Calculated properties

According to r²SCAN+rVV10, CaPb2WO6 in C2/m (remark: doubtful: the cell and its end members may not have kept one structure) has an energy of mixing from Ca3WO6 and Pb3WO6 in the C2/m structure of -49.69 meV/atom.
At the LDA level, Ca2PbWO6 in C2/m (remark: doubtful: it includes the strain energy of another functional's geometry) shows an energy of mixing from Ca3WO6 and Pb3WO6 in the C2/m structure of 58.15 meV/atom.